Calculated properties

| formula | symmetry | method | L* | a* | CIELAB b* | CIELAB chroma C* |
|---|---|---|---|---|---|---|
| HoNiSn | P-62m | DFT (r2SCAN) | 76 | 7 | 5 | 9 |
| BaAuGe | P213 | DFT (r2SCAN) | 70 | 2 | 3 | 4 |
| PdSbTe | P2_1/c | r2SCAN+rVV10 | 80 | -1 | 0.00 | 1 |
| Pd5Sc4La | P4/mmm | DFT (r2SCAN) | 74 | 2 | 15 | 15 |